Simulation summary

single Cl-for-O substitution in a low-density model of amorphous InGaZnO<sub>4</sub> at 4.75 g/cm³, E<sub>F</sub> at CBM, vs. ½Cl<sub>2</sub> and ½O<sub>2</sub>, original O-site coordination: 1 Ga (1.81 Å) + 2 In (2.05, 2.21 Å) | HSE06 (relaxed in HSE06) (remark: a learned potential made the glass; not checked against measurements; one site in one model; may include the glass's own relaxation) | formation energy (charge +1): 1.59 eV
aqueous conversion of [La(NO3)(H2O)7]²⁺ (dodecahedral, singlet, ligand bound by 1 O) to [La(NO3)(H2O)7]²⁺ (capped square antiprismatic, singlet, ligand bound by 2 O), ligand, in any protonation state: nitrate | ωB97M-V/SMD//B3LYP-D4 with 12 explicit outer waters and a learned potential's vibrations (remark: not checked against measurements; unsure by about 10 kJ/mol) | standard Gibbs energy change at 25 °C: 18.0 kJ/mol
SF<sub>4</sub> adsorbate on a distorted, bare cubic TaN(100) slab, coverage 0.65 per nm², reacted: split into S (on Ta) and 4 × F (on Ta), 4 S-F bonds opened | r2SCAN+rVV10 (remark: the thin slab distorts; the surface is metastable, as it has a lower form) | shortest bond from adsorbate S to surface Ta: 2.15 Å | shortest bond from adsorbate F to surface Ta: 1.89 Å
gaseous ZnMeI, name: iodo(methyl)zinc | ωB97M-V//ωB97X-D3(BJ) | change in the cation's energy on relaxing from the neutral's geometry: -0.15 eV
4H-SiC (P63mc), Au on Si's site, in its lowest form at each charge | DD-r2SCAN (remark: not checked against measurements) | relaxation volume (charge 0): 9.0 Å³ | slope of the formation energy with tensile biaxial strain in the (001) plane (charge 0): -235 meV/% | slope of the formation energy with tensile strain under uniaxial stress along [100] (charge 0): -94 meV/%
dissociation of SiCl<sub>2</sub>N(C(CH<sub>3</sub>)(NCH<sub>3</sub>))(CH<sub>3</sub>)* into SiClN(C(CH<sub>3</sub>)(NCH<sub>3</sub>))(CH<sub>3</sub>)* and Cl* on Co/Si-terminated CoSi(100) | RPBE//rev-vdW-DF2 | activation barrier from the adsorbed reactant: 0.79 eV
solid In(C5H10NOS)3 (C5H10NOS has SMILES CCN(CC)C(=O)[S-]), molecular crystal, sp. gr. P-1, Z(primitive) = 2 | PBE0-D4//rev-vdW-DF2 (remark: the same calculation in rev-vdW-DF2 missed its lab check on differences between like compounds) | static sublimation energy (no vibrations): 169.4 kJ/mol | sublimation enthalpy at 298 K: 165.0 kJ/mol | D4 dispersion part of the static sublimation energy: 169.5 kJ/mol
wurtzite AlN (P63mc), interstitial C, net spin 1 μB at charge -1 and 0 μB at charge -2, in a metastable form at charge -2 | HSE06 + one-dimensional multiphonon theory (remark: such values missed their lab check badly, and real capture can be far faster) | direct multiphonon capture cross-section at 300 K (electron capture at charge -1): 4.3e-17 cm² | direct multiphonon capture cross-section at 150 K (electron capture at charge -1): 1.2e-17 cm² | direct multiphonon capture cross-section at 450 K (electron capture at charge -1): 7.2e-17 cm² | direct multiphonon capture coefficient at 300 K (electron capture at charge -1): 9.2e-10 cm³/s | activation energy of the capture cross-section near 300 K (electron capture at charge -1): 0.04 eV
amorphous Si3N4 with 4.3 F and 4.3 NH per nm², butanethiol adsorbed, 1.16 nm² cell, gas at 10 Pa | transition-state theory on r2SCAN+rVV10 (remark: not checked against measurements; one patch of a glass that a learned potential made; the slab has a lower form) | log10 of the equilibrium fractional coverage by the intact molecule, ignoring reactions (250 °C): -6.7
reaction Cu(iPr-amd)* + H* → Cu* + HiPr-amd* on Al-terminated θ-CuAl2(001), HiPr-amd: N,N'-diisopropylacetamidine, iPr-amd: N,N'-diisopropylacetamidinate | RPBE//rev-vdW-DF2 (remark: this method puts whole depositions too far uphill; the surface itself rearranges) | reaction energy (each species adsorbed separately): 0.60 eV
isolated neutral Sc–Ga diatomic system, ΔE = E<sub>pair</sub> − ΣE_atom, lowest electronic state identified | scalar-relativistic LDA (remark: not checked against measurements) | interaction energy (0.5 Å apart): 1158.5 eV | interaction energy (0.6 Å apart): 616.9 eV | interaction energy (0.7 Å apart): 358.6 eV | interaction energy (0.8 Å apart): 223.3 eV | interaction energy (0.9 Å apart): 144.0 eV | interaction energy (1 Å apart): 93.82 eV
bare NiAl(110), surface Al atom (bonded to 6 Ni and 4 Al, and to O of the adsorbate; 0.1 Å above the adsorbate-free surface's top heavy atom; one of 2 alike) beside intact adsorbed O3, coverage 1.08 per nm² | r2SCAN ΔSCF on r2SCAN+rVV10 geometries (remark: its lab check passed, but had no case like this; its calibration, in a metal, may not carry over; at best metastable, as a reacted form is lower) | core-level Al 2p3/2 binding energy (from the Fermi level, calibrated to one measured line): 72.79 eV
Ru (P6<sub>3</sub>/mmc, no. 194), Cu on a lattice site (CuRu) | LAK + defect scattering theory | residual resistivity in the dilute limit (averaged over directions): 5.07 μΩ cm per at.%
tetragonal (P42/nmc) Hf0.5Zr0.5O2 with Sc on 6.25% of the cation sites and Ta on 6.25% of the cation sites, stress-free, one quasi-random Hf14Zr14Sc2Ta2O64 cell | LDA (remark: not checked against measurements) | shortest edge of the pseudocubic cell: 5.009 Å | middle edge of the pseudocubic cell: 5.013 Å | longest edge of the pseudocubic cell: 5.107 Å
Al3Sc (Pm-3m), randomly placed interstitial O atoms, 12.0 per 100 lattice sites | r2SCAN on PBEsol geometries | rough share of the projected density of states at the Fermi level (on Sc): 65 % | rough share of the projected density of states at the Fermi level (on Al): 29 % | rough share of the projected density of states at the Fermi level (on O): 6 %
gas-phase dissociation Ru(EtCp)Et(CO)⁺ → Ru(EtCp)(CO)⁺ + C2H5 | ωB97M-V//ωB97X-D3(BJ) (remark: not checked against measurements) | dissociation energy at 0 K: 2.25 eV